Computed values

## amorphous InGaZnO4 generated with a cooling rate of 3 K/ps, In atom (bonded to 6 O at 2.14 to 2.29 Å), no defects, quench #8
LAK on r2SCAN geometries results
remark: such values missed their lab check, which had only other elements; a learned potential made the glass
quadrupole coupling C_Q of ¹¹⁵In: 134 MHz